low-quartz SiO2(0001) with 2.8 HF per nm² in addition to 9.7 geminal silanols per nm², one impact of a neutral 50 eV Ar atom, incident along the normal, on a line that passes 1.49 Å from H 2.4 Å above the top and 1.65 Å from O 1.6 Å above the top, slab at 0 K / r²SCAN molecular dynamics (remark: not checked against measurements; one trajectory, not a mean) / exit angle of the H2O (loose before the impact) ejected from the front (from the normal) 31 degrees
slab model of the orthorhombic Pca21 HfO2 (111) surface (free-standing, 2 cation layers), polar c axis, 1×2 supercell, 1 O²⁻ added to the positive surface and as many removed from the negative surface per 90 Å² cell, surfaces labeled by the as-cut polarization / one-shot HSE06 on r²SCAN+rVV10 orbitals and geometries (remark: not checked against measurements; the film left that phase as it relaxed, and what it became depends on the search; the k-mesh can miss a band edge) / electron affinity (negative polarization face) 1.97 eV